DFT results

Calculations on hexagonal LaNi₃Al₂ (#191) with DFT-r2SCAN yield a main component V_zz of the EFG tensor at La of 4.25 ×10²¹ V/m², an asymmetry parameter of the electric field gradient at La of 0.00, an unsigned quadrupole coupling constant (QCC) of La of 21.2 MHz, a highest La NQR frequency of 4.54 MHz, a main component V_zz of the EFG tensor at Al of -2.30 ×10²¹ V/m² and an asymmetry parameter of the electric field gradient at Al of 0.00.

With r2SCAN shifted to the HSE06 gap, we obtain for rhombohedral TlPr(SO₄)₂ (#148) an ordinary refractive index at 589 nm of 1.72 and a refractive index n in the crystallographic c direction at λ = 589 nm of 1.73.

With r2SCAN+U, we obtain for monoclinic ZnNiSi₂O₆ (#15) an energy above the ground-state hull of 11 meV atom⁻¹ and a ρ of 4.26 g/cc.

Calculations on orthorhombic MgPtP (#26) with DFT-r2SCAN yield a plasma frequency ω_p of 2.60 eV, a root mean square (RMS) electron velocity on the Fermi surface of 5.16 ×10⁵ m/s, an electrical resistivity times electron MFP of 39.8 ×10⁻¹⁶ Ω m², a lowest plasma frequency ω_p of 1.64 eV, an ω_p,max of 3.72 eV and an electrical resistivity times electron mean free path (ρ·λ) for transport along the best axis of 20.6 ×10⁻¹⁶ Ω m².

Calculations on hexagonal YPt₃Zn₂ (#194) with DFT-r2SCAN yield a volume of 16.9 Å3/atom.

With r2SCAN+rVV10, we obtain for cubic Cs₂RbLuCl₆ (#225) a number of electrons in occupied 5p states per Cs atom of 6.0, a barycentre of the filled part of the Cs 5p band referenced to the valence band edge E_v of -6.18 eV, a number of electrons in occupied 4p states per Rb atom of 6.0, a barycentre of the filled part of the Rb 4p band referenced to the valence band edge E_v of -7.99 eV, a number of electrons in occupied 5d states per Lu atom of 1.8 and a number of electrons in occupied 4f states per Lu atom of 14.

With DFT-r2SCAN, we obtain for monoclinic SnTaO₃ (#5) a shear modulus G of 37.2 GPa, an elastic modulus (E) of 95.1 GPa, a Poisson's ratio (μ) of 0.28, a ρ of 6.91 g/cc, a bulk modulus of 71.0 GPa and an elastic anisotropy index Aᵁ of 2.4.

Calculations on cubic Dy₃Ni₆Ga₂ (#229) with DFT-r2SCAN yield a volume-specific absorption cross-section σ_abs/V of a small sphere in H₂O (400–700 nm) of 18 μm²/μm³ and a volume-specific absorption cross-section σ_abs/V of a small sphere in H₂O (700–1350 nm) of 4.1 μm²/μm³.

Calculations on tetragonal TiTa₂Al₂ (#127) with DFT-r2SCAN yield a mean imaginary part of the interband dielectric function from 800 to 2500 nm of 25.

With DFT-r2SCAN, we obtain for MgIrF6 (R-3) a theoretical minimum vertical gap between the valence and conduction bands of 0.58 eV.

With DFT-r2SCAN, we obtain for trigonal Ba₂NF (#164) a m_h (∥ ab) of 3.1 mₑ and a m*_h,∥c of 4.0 mₑ.

With DFT-r2SCAN, we obtain for monoclinic Ca₄Mg₃Cu₂ (#12) an average partial charge on calcium by Bader partitioning of 1.18 e, an average partial charge on magnesium by Bader partitioning of -0.35 e and an average partial charge on copper by Bader partitioning of -1.84 e.

Calculations on tetragonal ScMg₂Zr (#99) with DFT-r2SCAN yield an average partial charge on scandium by Bader partitioning of 1.04 e, an average partial charge on magnesium by Bader partitioning of 0.04 e and an average partial charge on zirconium by Bader partitioning of -1.12 e.

Calculations on rhombohedral CsAg₂SbCl₆ (#146) with r2SCAN+rVV10 shifted to the HSE06 gap yield an ordinary refractive index at 589 nm of 2.04 and a refractive index n in the crystallographic c direction at λ = 589 nm of 2.01.

Calculations on triclinic Mg₅Al(OH)₁₃·4H₂O (#1) with r2SCAN+rVV10 yield a theoretical energy band gap of 3.74 eV.

Calculations on MnRhGe (P63/mmc) with DFT-r2SCAN yield an average Bader volume of Mn of 11.0 Å3, an average Bader volume of Rh of 17.6 Å3 and an average Bader volume of Ge of 14.6 Å3.

Calculations on orthorhombic LaY₇O₁₂ (#24) with DFT-r2SCAN yield a number of electrons in occupied 2p states per O atom of 4.9 and a barycentre of the filled part of the O 2p band referenced to the valence band edge E_v of -1.45 eV.

With DFT-r2SCAN, we obtain for cubic ScNi₄Al (#216) a volume-specific absorption cross-section σ_abs/V of a small sphere in H₂O (400–700 nm) of 18 μm²/μm³ and a volume-specific absorption cross-section σ_abs/V of a small sphere in H₂O (700–1350 nm) of 3.8 μm²/μm³.

With DFT-r2SCAN, we obtain for Nb6InAl (Pm-3) a volume-specific absorption cross-section σ_abs/V of a small sphere in H₂O (400–700 nm) of 12 μm²/μm³ and a volume-specific absorption cross-section σ_abs/V of a small sphere in H₂O (700–1350 nm) of 4.6 μm²/μm³.

Calculations on monoclinic C₆H₈FeN₁₀O₂S₂ (#15) with r2SCAN+rVV10 yield a number of electrons in occupied 2p states per N atom of 3.0, an E_F-referenced center of mass of the occupied N 2p partial DOS of -6.06 eV, a number of electrons in occupied 1s states per H atom of 0.4, an E_F-referenced center of mass of the occupied H 1s partial DOS of -9.03 eV, a number of electrons in occupied 3p states per S atom of 4.3 and an E_F-referenced center of mass of the occupied S 3p partial DOS of -3.42 eV.

With DFT-r2SCAN, we obtain for CsBiF6 (R-3) a main component V_zz of the EFG tensor at Cs of 5.20 ×10²¹ V/m², an asymmetry parameter of the electric field gradient at Cs of 0.00, an unsigned quadrupole coupling constant (QCC) of Cs of 0.431 MHz, a highest Cs NQR frequency of 0.092 MHz, a main component V_zz of the EFG tensor at Bi of -5.26 ×10²¹ V/m² and an asymmetry parameter of the electric field gradient at Bi of 0.00.

Calculations on monoclinic PoBr (#12) with r2SCAN+rVV10 shifted to the HSE06 gap yield a refractive index n for 589 nm light polarised at 9° to the c axis of 3.82, a refractive index nearly perpendicular to (100) at a wavelength of 589 nm of 4.66 and a refractive index for 589 nm light polarised parallel to the b-axis of 4.83.

With DFT-r2SCAN, we obtain for orthorhombic ScMg₃Ag (#62) a N(E_F) of 0.61 per eV per atom.

With DFT-r2SCAN, we obtain for hexagonal Ta₂PtAl₃ (#194) (remark: metallic, and in good metals electrons carry most of the heat) an electronic thermal conductivity κ_e at 300 K estimated using the Wiedemann-Franz law of 36 W/(m K), a bulk/shear modulus ratio of 1.60, a longitudinal sound velocity of 5.55 km s⁻¹, a transverse sound velocity of 3.24 km s⁻¹, a mean sound velocity v_m of 3.59 km s⁻¹, a Debye temperature of 430 K and a minimal lattice thermal conductivity (k_min) of 1.1 W/(m K).

Calculations on orthorhombic YAl₂N₃ (#36) with DFT-r2SCAN yield an average Bader volume of Y of 13.7 Å3, an average Bader volume of Al of 3.8 Å3 and an average Bader volume of N of 17.7 Å3.

With r2SCAN+rVV10, we obtain for orthorhombic LaY₂Se₃ (#71) an average partial charge on lanthanum by Bader partitioning of 1.45 e, an average partial charge on yttrium by Bader partitioning of 1.71 e and an average partial charge on selenium by Bader partitioning of -1.63 e.

With r2SCAN+U, we obtain for trigonal LaCrTaO₆ (#163) an effective mass of conduction electrons within the a–b plane of 1.9 mₑ and a m_e* along c of 4.0 mₑ.

With DFT-r2SCAN, we obtain for Mg2Ag3In (P-3m1) a minimum magnesium–silver bond distance d_min of 2.84 Å and a minimum silver–indium bond distance d_min of 2.88 Å.

With DFT-r2SCAN, we obtain for La2PtZn3Ge4 (P-4m2) an average Bader volume of La of 22.3 Å3, an average Bader volume of Pt of 23.3 Å3, an average Bader volume of Zn of 15.1 Å3 and an average Bader volume of Ge of 20.6 Å3.

With DFT-r2SCAN, we obtain for tetragonal Mg₂Rh₅GeB₂ (#127) a main component V_zz of the EFG tensor at Mg of 0.73 ×10²¹ V/m², an asymmetry parameter of the electric field gradient at Mg of 0.43, an unsigned quadrupole coupling constant (QCC) of Mg of 3.53 MHz, a highest Mg NQR frequency of 1.03 MHz, a main component V_zz of the EFG tensor at Ge of 10.0 ×10²¹ V/m² and an asymmetry parameter of the electric field gradient at Ge of 0.00.

Calculations on Ba4Hf3S10 (I4/mmm) with r2SCAN+rVV10 yield an average partial charge on barium by Bader partitioning of 1.54 e, an average partial charge on hafnium by Bader partitioning of 2.25 e and an average partial charge on sulfur by Bader partitioning of -1.29 e.

Calculations on monoclinic K₃Sr₂US₆ (#12) with r2SCAN+rVV10 yield a barycentre of the filled part of the S 3p band referenced to the valence band edge E_v of -1.63 eV.